Computed values

## Ag2 Rb2 Se4 Sn1 [C222]
PBE0 results
energy at which optical absorption first reaches 10 per micrometre: 3.389 eV
R at 589 nm: 15.48 %
refractive index at 589 nm: 2.297
k at 589 nm: 0.000
refractive index at 193 nm: 2.572
k at 193 nm: 1.160

## Ir2 Pd1 Pt1 [P4/mmm]
r2SCAN meta-GGA results
volume per atom: 14.6 Å^3/atom

## Al3 As1 Ga4 P6 [R3m], +0.5% biaxial strain in the (10-10) plane
HSE06 hybrid DFT results
computed Eg (direct): 2.479 eV

## RbKLiAs [P21/m]
PET-OMat-S (machine-learned potential) results
arithmetic mean of the Voigt and Reuss shear moduli: 7.53 GPa
isotropic Young's modulus in the Voigt–Reuss–Hill (VRH) scheme: 19.28 GPa
Hill-averaged Poisson ratio: 0.280
longitudinal acoustic velocity (polycrystalline average): 3.080 km/s
polycrystalline shear wave velocity: 1.702 km/s
Debye characteristic temperature from elastic data: 176.1 K

## Ni2 Pd1 Zn1 [P4/mmm]
DFT (PBEsol) results
remark: without LO-TO splitting
maximum zone-center phonon frequency (no LO-TO splitting): 261 1/cm

## Co5 Mn2 Pt1 [P4mm], +3% biaxial strain in the (110) plane
DFT (PBEsol) results
strain along the (110) plane normal: -2.785 %

## MgLi2SnS4 [I-42m]
r²SCAN-L results
computed band gap Eg: 2.53 eV

## La1 Pd1 Si2 [Cmcm], +1.5% biaxial strain in the (001) plane
HISS+SOC results
computed band gap Eg: 0.00 eV

## Ag1 Fe1 Zn2 [P4/mmm]
DFT (PBEsol) results
calculated density: 9.002 g cm⁻³
average distance from each atom to its closest neighbor: 2.590 Å
length of lattice vector a: 2.673 Å
c: 7.603 Å
average nearest-neighbor distance at the 12-coordinate Zn site: 2.680 Å

## C2 Ta1 Ti3 Zn2 [P3m1]
GAM results
DOS within ~0.2 eV of EF: 0.614 states/eV per atom

## O6 Pd1 Sr2 Zr1 [Fm-3m]
DFT (PBEsol) results
volume per atom: 12.9 Å^3/atom

## CeIrAl4Ga2 [P4/mmm]
mBEEF results
remark: doubtful: a missing or small moment may come from starting with too little spin, or none
ΔHf: -0.68 eV atom⁻¹

## Ag1 Ga1 S3 Zn1 [Cm], +1% biaxial strain in the (001) plane
HSE06 hybrid DFT results
volume per atom: 21.3 Å^3/atom

## ScZrNO2 [Imma]
PBEsol0 results
computed Eg (direct): 1.893 eV
median photon energy hν for optical transitions: 7.083 eV

## Hg3 Se1 Te2 [I-4m2], at 4 GPa
DFT (PBEsol) results
length of lattice vector a: 4.441 Å
c: 18.52 Å
calculated density: 8.509 g cm⁻³
average distance from each atom to its closest neighbor: 2.685 Å
shortest Te nearest-neighbour distance: 2.747 Å
maximum first-shell bond length around tellurium: 2.747 Å

## C3F3BrN2S3 [P21/m], on the lattice of C3H3BrN2S3
HSE06+D3(BJ) results
electron effective mass m*: 2.69 m0